First-principles data

Task: estimate the PET-MAD (a learned potential) result for an oxygen adlayer on a Be(0001) slab strained by +0.8%.
Answer: ΔE$_{ads}$(O, θ = 1/4 ML) -4.56 eV, E$_{ads}$(O) from 1/4 to 1/2 ML -4.68 eV, E$_{ads}$(O) from 1/2 to 1 ML -3.48 eV and perpendicular stretch frequency ν$_{⊥}$ of O adatoms at 1/4 ML 463 1/cm

Task: estimate the PET-MAD (a learned potential, unrelaxed) result for a-Zr$_{0.50}$Si$_{0.50}$/Si (contact sample 3, dopant: B_Si, plane 1, site 1, NN: 4 Si).
Answer: bulk-to-site segregation energy -0.00342 eV

Q: What does r2SCAN give for a Σ9(221) Cu grain boundary with the atom at the expanded site removed?
A: The average segregation energy per defect is -1.10 eV, the grain-boundary energy γ$_{GB}$ is 0.927 J/m2, the GB excess volume is 0.341 Å and the specific resistance AR is 0.1958 fΩ m².

Q: What does PET-OMATPES (a learned potential) give for a Σ5(310) boundary in Co with B segregated to interstitial position 1 and to the small-volume substitutional position?
A: The average segregation energy per defect is -1.78 eV, the grain-boundary energy γ$_{GB}$ is -1.47 J/m2 and the GB excess volume is 0.541 Å.

Q: What does HSE06 give for the P hop across Si-O-Si unit no. 2 (123°), along Si(IV)-O-Si(IV), in SiO$_{2}$ glass (model A)?
A: The site energy difference (final site minus initial site) is -0.0384 eV and the migration barrier E$_{m}$ is 1.34 eV.

Task: estimate the HSE06 (VASP, on a learned potential's structure) result for Sb diffusion hop via Si⁰–Si³⁺–O at the strained SiO$_{2}$/Si(001) interface (ε = +0.4%, model B, entry 5: d(Si–Si) = 2.34 Å, ∠Si–O–Si = 137°).
Answer: site energy difference (final site minus initial site) 1.25 eV and migration barrier E$_{m}$ 1.79 eV

Q: What does a tunnelling model on r²SCAN (our DFT code, on VASP's structure) give for a substitutional boron impurity at the Si$_{0.5}$Ge$_{0.5}$/amorphous Ti$_{0.33}$(Si,Ge)0.67 junction (sample 2, atomic plane 1, germanium site 3, adjacent to 1 titanium, 2 germanium and 1 silicon atoms)?
A: The base-10 logarithm of the contact resistivity in Ω·cm² is -9.05.

Task: estimate the r²SCAN (VASP, relaxed) result for a-Ti$_{0.50}$Si$_{0.50}$/Si (contact sample 1, dopant: Ga_Si, plane 2, site 1, NN: 4 Si).
Answer: bulk-to-site segregation energy -0.801 eV, change in electron barrier height (ΔΦ$_{B}$,n) 0.117 eV and volume increase due to the dopant -1.22 Å3